DFT results

| Compound | Symmetry | System | Theory | Remark | Result |
|---|---|---|---|---|---|
| non-crystalline In–Ga–Zn oxide with [In]:[Ga]:[Zn] = 1:1:4 | - | O atom (bonded to 2 In and 2 Zn; 3.49 Å from the defect) at an O vacancy holding one H (charge -1; as H on metal; the missing O was bonded to 1 Ga and 2 Zn; nearest metals Zn at 1.6 Å, Zn at 1.7 Å, Zn at 2.1 Å, Zn at 2.2 Å and Zn at 3.3 Å) | r2SCAN | not checked against measurements; a learned potential made the glass; it may ionize in a larger cell; metals trap two of the electrons, and in HSE06 such forms are almost never as stable as charge +1; includes a lasting rearrangement of the glass; without the cell's charged background, about 0.2 eV higher per unit of positive charge; with the core hole its sign may differ | initial-state O 1s binding-energy shift (relative to its element's mean in the defect-free film) -0.42 eV; initial-state O 1s binding-energy shift (relative to the same atom without the defect) -0.04 eV |
| hydroxylated monoclinic HfO2(-111), with 2.3 terminal OH and 2.3 bridging OH per nm² | - | surface Hf atom (bonded to 6 O, and to F of the adsorbate; 2.0 Å below the adsorbate-free surface's top heavy atom) beside reacted HF (split into F (on Hf) and H (on O)), coverage 0.76 per nm² | r²SCAN on r²SCAN+rVV10 geometries | other products may be lower | Bader charge of Hf (ground state) 2.67 e; Bader charge of Hf (with the core hole, counting its charge) 2.83 e |
| the reaction Rh(Me-amd)(CO)2* → Rh(Me-amd)(CO)* + CO* on Al/Rh-terminated RhAl(110) | - | Me-amd: N,N'-dimethylacetamidinate | rev-vdW-DF2 | this method missed its lab check | activation barrier from the adsorbed reactant 0.53 eV; energy of the transition state relative to the gas-phase reactant -2.50 eV |
| bare Cu(111) | - | ordered monolayer of the phosphonic acid C11H23O3P (R-PO(OH)2 → RPO3H* + ½ H2, R = undec-10-enyl), 3.64 molecules per nm², 1 per cell | rev-vdW-DF2 | - | number of gauche bonds in the tails 0 per cell; mean number of bonds to the surface 3 per molecule; mean bond length from the molecule's O to the surface's Cu 2.16 Å |
| Mo solute at the hcp Ru Σ7 (0001) twist grain boundary | - | one solute atom per 1.33 nm² | PBEsol | the same calculation in r2SCAN missed its lab check | segregation energy from a substitutional site in bulk Ru (negative if bound) (most stable site) -0.14 eV |
| niobium-doped SnO2 (P42/mnm) with [Nb_Sn] = 5.7×10²⁰ cm⁻³ (2.08% of that sublattice) | - | periodic array of neutral dopants, at the undoped r2SCAN lattice, no spin-orbit coupling | TASK on r²SCAN geometries | not checked against measurements; dopant states pin the Fermi level, so the carrier count is an estimate | mean energy of the second-lowest Nb d level in the conduction band (above the valence band edge) 3.41 eV; bottom of the second-lowest Nb d level in the conduction band (above the valence band edge) 3.40 eV; top of the second-lowest Nb d level in the conduction band (above the valence band edge) 3.42 eV; filling of the second-lowest Nb d level in the conduction band 4 %; share on Nb of the second-lowest Nb d level in the conduction band 70 % |
| a-InGaZnO4 (cooling rate 3 K/ps) | - | In atom (bonded to 6 O; to 5 O without the defect; 3.24 Å from the defect) at interstitial H (charge -1; as H on metal; nearest metals Ga at 1.7 Å, Zn at 1.8 Å, Ga at 2.5 Å, In at 2.9 Å and In at 3.2 Å) | LAK on r²SCAN geometries | such values missed their lab check, which had only other elements; a learned potential made the glass; usually not the lowest form at this charge | quadrupole coupling C_Q of ¹¹⁵In 246 MHz |
| NbRhP | Pnma | r2SCAN structure, axes b < a < c | PBEsol | - | product ρλ of resistivity and mean free path (constant mean free path, along a) 17.6 ×10⁻¹⁶ Ω m²; product ρλ of resistivity and mean free path (constant mean free path, along b) 13.5 ×10⁻¹⁶ Ω m²; product ρλ of resistivity and mean free path (constant mean free path, along c) 18.1 ×10⁻¹⁶ Ω m²; product ρλ of resistivity and mean free path (constant mean free path, from the conductivity's mean over directions) 16.1 ×10⁻¹⁶ Ω m² |
| amorphous Si3N4 with surface densities of 4.3 NH2 and 4.3 NH per nm² | - | reaction N-H* + Ru(PhEt)(Et-chd) → N-Ru(Et-chd)(PhEt·H)* (Ru(PhEt)(Et-chd) = (1-ethyl-1,4-cyclohexadiene)(ethylbenzene)ruthenium) at a full inhibitor layer of acetic acid (bound by AcOH + NH2* → C2H3O2* + NH3; 4.3 per nm²), 1.16 nm² cell | ωB97M-V//r²SCAN+rVV10 | not checked against measurements; its edge-sharing tetrahedra may be unusually reactive; one patch of a glass that a learned potential made; the slab has a lower form | transition-state energy (relative to the separated reactants) 2.50 eV; shift of the transition-state energy by the inhibitor (inhibited less uninhibited surface, each at its best site) 1.21 eV; reaction energy (from the separated reactants to the adsorbed products) 2.06 eV |
| the second transition state in the aqueous cleavage of the Si-O bond of Si(OSi(OH)3)F2-OSi(OH)3 (a cluster model of SiO2) by HF with H3O⁺ | - | 3 further explicit waters, etchant at 1 mol/L, its parts already together, associative path; at this point: H transfer | B3LYP-D4/C-PCM | - | Si-O distance (bond to the leaving group) 1.857 Å; magnitude of the imaginary frequency 332 cm-1 |
| Si(110) covered by 1 ML H (one per top Si atom) | - | etch step (*Si)(*SiH)2SiCl + Cl(g) → (*SiH)2SiCl2 + *Si• (Cl• breaking the Si-Si back bond), 1.25 nm² cell | HSE06-D3(BJ)//r²SCAN+rVV10 with a ωB97M-V cluster correction | not checked against measurements; without the halogen atom's spin-orbit coupling | reaction energy (from the separated reactants to the product) -1.67 eV |
| N dangling bond bonded to three Ga, close to the interface of Si3N4 on polar GaN faces | - | 1.0 Å into the GaN from interface 2, the N face, (000-1), of GaN against Si3N4 | r2SCAN | one site in one model; the same calculation in HSE06 failed its lab check on Si and SiC | transition level above valence band of GaN (0/-1) 0.92 eV |
| CaCu4In | F-43m | r2SCAN structure | r2SCAN | - | mean Fermi velocity 6.27 ×10⁵ m/s |
| bare Pt(111) slab | - | C atom (in C9H9O3Ru; bonded to O and Ru, and to Pt of the surface; one of 2 alike) of the adsorbed product of the step Ru(dmbd)(CO)3 → C9H9O3Ru* + H* (Ru(dmbd)(CO)3 dissociates at a C-H bond of one of the diene's methyls; dmbd = 2,3-dimethylbutadiene), coverage 0.94 per nm² | PBEsol ΔSCF on r²SCAN+rVV10 geometries | not checked against measurements; the program warned about the relaxation's electronic state; the product may have lower forms | core-level C 1s binding-energy shift (relative to C bonded to O and Ru in gaseous Ru(dmbd)(CO)3, after adding the adsorbate-free surface's work function) -1.27 eV |
| bare Rh(111) slab | - | C atom (bonded to H, C and N, and to Rh of the surface; one of 2 alike) of intact adsorbed pyrrole, coverage 1.01 per nm² | r²SCAN ΔSCF on r²SCAN+rVV10 geometries | not checked against measurements | core-level C 1s binding-energy shift (relative to C bonded to H, N and C in gaseous pyrrole, after adding the adsorbate-free surface's work function) -0.32 eV; initial-state part of the C 1s shift (relative to C bonded to H, N and C in gaseous pyrrole, after adding the adsorbate-free surface's work function) 2.66 eV; final-state (screening) part of the C 1s shift (relative to C bonded to H, N and C in gaseous pyrrole, after adding the adsorbate-free surface's work function) -2.98 eV |
| Zn_5/AlN(10-10) (clean surface) | - | unreacted with the surface | rev-vdW-DF2 | the same calculation in r2SCAN+rVV10 missed its lab check | energy of the heaped or upright form less the flat-lying form 0.35 eV |